Calculated properties

## amorphous SiO2 surface bearing 4.1 OH groups per nm², reaction [C5H9O2]* + Hf(NMe2)4 → NMe2* + [C5H9O2]Hf(NMe2)3 (Hf(NMe2)4 = tetrakis(dimethylamido)hafnium) at a full inhibitor layer of pivalic acid (bound by tBuCOOH + OH* → C5H9O2* + H2O; 2.8 per nm²), 1.45 nm² supercell
optB88-vdW//r2SCAN+rVV10 results
remark: not checked against measurements; an unconfirmed saddle; one patch of a glass that a learned potential made; the slab has a lower form
transition-state energy (relative to the separated reactants): 0.56 eV
activation barrier (from the adsorbed state): 1.70 eV

## β-phase Ga2O3 (C2/m) doped on Ga sites to Mo/(Mo + Ga) = 1.67 at.% (6.3×10²⁰ Mo atoms/cm³), neutral impurity under periodic boundary conditions, site surrounded by 6 O, cell held at the undoped r2SCAN lattice, without spin-orbit coupling
LAK on r2SCAN geometries results
remark: not checked against measurements; one dopant per cell can't show mixed charge states
number of free carriers per dopant in the host's bands: 0.00

## O2 adsorbed on a freestanding graphene sheet, adsorbed as the whole molecule, 0.77 per square nanometre
rev-vdW-DF2//r2SCAN+rVV10 results
remark: not checked against measurements
adsorption energy (negative if bound): -0.11 eV

## Si in Fd-3m, intrinsic stacking fault on (111), under 3% compressive strain along the plane's normal, counting the work against that constant stress
r2SCAN results
expansion normal to the fault: 0.056 Å

## gas-phase ion-pair formation e⁻ + GaMeBr → GaMe⁺ + Br⁻ + e⁻
CCSD(T)//ωB97X-D3(BJ) results
remark: not checked against measurements
thermochemical threshold energy at 0 K: 6.91 eV

## amorphous-phase InGaZnO4, O atom (bonded to 2 In, 1 Ga and 1 Zn; 3.08 Å from the defect) at an O vacancy (charge +2; the missing O was bonded to 1 Ga and 3 Zn; nearest metals Zn at 2.1 Å, Zn at 2.6 Å, Zn at 2.7 Å, Ga at 2.9 Å and In at 3.5 Å)
r2SCAN results
remark: not checked against measurements; a learned potential made the glass; without the cell's charged background, about 0.2 eV higher per unit of positive charge; with the core hole its sign may differ
initial-state O 1s binding-energy shift (relative to its element's mean in the defect-free film): -0.22 eV
initial-state O 1s binding-energy shift (relative to the same atom without the defect): 0.11 eV

## Ni adatom on Al-terminated D513 Ni2Al3(10-10), without reconstruction, thermodynamically most stable termination
PBEsol + transition-state theory with r2SCAN vibrations results
remark: the same calculation in r2SCAN missed its lab check on pure metals' adatoms; a lower form of the defect may exist
log10 of the defect's own diffusion coefficient in cm²/s at 300 °C (across [010]): -13.8
log10 of the surface mass-transport diffusivity δD in cm³/s at 100 °C (across [010], stoichiometric crystal): -42.0
log10 of the surface mass-transport diffusivity δD in cm³/s at 300 °C (across [010], stoichiometric crystal): -30.6
log10 of the surface mass-transport diffusivity δD in cm³/s at 400 °C (across [010], stoichiometric crystal): -27.4

## amorphous HfO2 with 6.7 OH per nm², reaction [C4H9S]* + Ru(tmm)(CO)3 → [C4H9S]Ru(tmm)(CO)2* + CO (Ru(tmm)(CO)3 = tricarbonyl(trimethylenemethane)ruthenium) at a full inhibitor layer of butanethiol (bound by BuSH + OH* → C4H9S* + H2O; 3.3 per nm²), 1.19 nm² cell
r2SCAN+rVV10 results
remark: not checked against measurements; one patch of a glass that a learned potential made
reaction energy (from the separated reactants to the adsorbed products): 0.32 eV
reaction energy (from the separated reactants to the separated products): 0.33 eV

## GaN in P63mc, interstitial Cu at the extrinsic stacking fault on (0001), charge +1
PBEsol on r2SCAN geometries results
remark: not checked against measurements
segregation energy (on the lowest site in or beside the fault, negative if bound, from the side of the polar fault on which the guest's energy is lower): -0.067 eV

## 4H-SiC in P63mc, Ga on Si's site next to interstitial O, 4H polytype, charge +1, Cs symmetry, local vibrational mode: the 3rd highest of 3, mainly a stretch of Si-O, in a phonon gap
r2SCAN results
share of the mode's kinetic energy (on the defect's O): 0.27
share of the mode's kinetic energy (on a Si 1.69 Å from the defect's O): 0.23
share of the mode's kinetic energy (on a C 1.31 Å from the defect's O): 0.08
share of the mode's kinetic energy (on a nearby C): 0.06
angle of the motion from the c axis (for the defect's O): 14 degrees

## Ru (0001), bare, reaction MoO2Cl2 → MoO2Cl* + Cl* at a full inhibitor layer of 3-hexyne (bound by hexyne → C6H9* + ½ H2; 3.2 per nm²), less one molecule per cell,, 1.57 nm² surface unit cell, gas-phase pressure of 10 Pa
transition-state theory on r2SCAN+rVV10 results
remark: not checked against measurements; from a constrained structure, not a true saddle; the top may be a constrained point on the way into the layer; with estimated vibrations
log10 of the prefactor of the reaction from the adsorbed state in s⁻¹ (400 °C): 12.6
log10 of the rate constant of the reaction from the adsorbed state in s⁻¹ (400 °C): 13.0
log10 of the reverse rate constant in s⁻¹ (400 °C): -2.7
log10 of the reaction probability per collision (400 °C): -0.4

## c-In2O3, N at an interstitial site, charge 0, spin 1/2, about C1 symmetry, nucleus: In with 5 O at 2.11 to 2.21 Å and 1 N at 2.40 Å, 2.4 Å from the atom with the most spin
PBEsol on HSE06 geometries results
remark: the sign means little, as η is near 1
quadrupole coupling eQVzz/h of ¹¹⁵In: 99.5 MHz

## amorphous In-Ga-Zn oxide (In:Ga:Zn = 1:3:2), Ga atom (neighbours O at 1.87, 1.89 and 1.89 Å; nearest metal Ga at 2.72 Å; 1.98 Å from the defect) with the most spin in its sphere at an O vacancy holding one H (charge 0; as H on metal; the missing O was bonded to 3 Ga; nearest metals Ga at 1.7 Å, Ga at 2.0 Å, Ga at 2.1 Å, Ga at 3.4 Å and Ga at 3.6 Å)
r2SCAN results
remark: not checked against measurements; a learned potential made the glass; this method's Ga and In couplings were 30 to 70% too small in two measured radicals; the isotropic part lacks core polarization; this form is never the stable one in HSE06
isotropic ⁶⁹Ga hyperfine coupling: 1749 MHz
principal ⁶⁹Ga hyperfine value (smallest in size): 1684 MHz
principal ⁶⁹Ga hyperfine value (middle in size): 1689 MHz
principal ⁶⁹Ga hyperfine value (largest in size): 1874 MHz

## HCOOH adsorbed on the bare (111) facet of Rh, adsorbed as the whole molecule, 1.01 per square nanometre
r2SCAN+rVV10 results
remark: at best metastable, as a reacted form is lower in r2SCAN+rVV10
shortest bond from adsorbate O to surface Rh: 2.13 Å
largest change in C-O bond length on adsorption: -0.044 Å
largest change in O-H bond length on adsorption: 0.041 Å
largest change in C-H bond length on adsorption: -0.005 Å

## CH3N(C)CHCN(CH2)CH3(ads) → CH3N(C)CHCN(CH)CH3(ads) + H(ads) on the Co(0001) surface
rev-vdW-DF2 results
remark: this method missed its lab check
activation barrier from the adsorbed reactant: 0.44 eV

## beta-N4Si3, complex formed by a vacant N site and an O-for-N substitution, charge +1, spin 1/2, on the N site with 3 Si at a mean 1.73 Å and the N site with 3 Si at a mean 1.74 Å, about Cs symmetry, nucleus: Si with 3 N at 1.72 to 1.75 Å, 2.71 Å from the atom with the most spin
r2SCAN on HSE06 geometries results
remark: this charge is never the stable one; the isotropic part lacks core polarization
isotropic ²⁹Si hyperfine coupling a: -252 MHz
axial ²⁹Si hyperfine coupling b (A∥ = a + 2b): -18.5 MHz